Calculated properties

| formula | space group | theory | result |
|---|---|---|---|
| MoB3 | R-3m | GGA-PBEsol | lowest optical phonon at the zone centre (negative if imaginary) 255.9 cm⁻¹ |
| ordered In₀.₇₅Al₀.₂₅P₀.₅As₀.₅ | P3m1, #156 | GGA-PBEsol | lowest optical phonon at the zone centre (negative if imaginary) 36.11 cm⁻¹ |
| V2 W1 | I4/mmm, #139 | r²SCAN | lowest optical phonon at the zone centre (negative if imaginary) 207.4 cm⁻¹ |
| Ga1 Pd1 Pt2 | Fmmm, #69 | GGA-PBEsol | lowest optical phonon at the zone centre (negative if imaginary) 58.43 cm⁻¹; electron-phonon coupling constant λ 0.318; electrons' mean free path at 300 K 6.315 nm |